Calculated properties

Ni2Sn (11-20) surface (P63/mmc, no. 194), 8.5 Å thick; HISS; workfunction: 4.79 eV
La3RhNi2Sn3, (10-10)-oriented slab, approximately 13 Å thick, indexed in the unit cell of the ordered structure; HSE06 hybrid DFT; workfunction: 2.70 eV
AgSn2Se3 (Immm), (010) surface, 5.7 Å film; r2SCAN-L; workfunction: 4.74 eV
NiF3 (nickel(III) fluoride), (11-20)-oriented slab, thickness ≈ 10 Å; WC (remark: doubtful); workfunction: 8.32 eV